DFT results

1. trigonal tantalum niobium carbide TaNbC [P3m1]: AM05 (remark: doubtful: the average over energy may be far from the value at the Fermi level itself, and can even change the other way) electronic density of states near the Fermi level (within about 0.4 eV) 0.386 states/eV per atom
2. Sn2GeSi [P3m1], neutral Sn-on-Ge antisite (next to 1 Ge and 3 Sn), 32-atom cell, from the pure elements: DFT-LDA (remark: doubtful: it includes the strain energy of another functional's geometry) defect formation energy 0.14 eV
3. GaAl2NAs2 [Imm2], neutral Ga vacancy, 30-atom cell: GGA-PBE average outward movement of the atoms coordinating the defect site 0.443 Å, maximum host-atom displacement 0.950 Å
4. monoclinic ordered Ga$_{0.75}$Al$_{0.25}$As(010) slab [Cm], 6.1 Å thick: HSE06@PBE calculated band gap 1.50 eV; vs measured: Ga0.75Al0.25As (alloy, F-43m): band gap = 1.81 eV (film, 300 K, direct, reflectivity)
5. wurtzite zinc selenide(11$\bar{2}$0) slab [P6$_3$mc], 4.0 Å thick: GGA-PBEsol ionisation energy 6.02 eV; vs measured: ZnSe (phase not stated): ionisation energy = 6.82 eV (photothreshold)
6. γ-triphosphorus pentanitride(100) slab [Imm2], 3.9 Å thick: r²SCAN ionisation energy 5.12 eV
7. trigonal ordered In$_{0.5}$Ga$_{0.5}$Se [P3m1], two-dimensional structure, 4L: DFT-LDA cleaving energy 0.16 J/m2
8. NbW2MoS8 [P-6m2], neutral S vacancy (site 2 of 4), 36-atom cell, from the pure elements: DFT-LDA (remark: doubtful: it includes the strain energy of another functional's geometry) defect formation energy 3.16 eV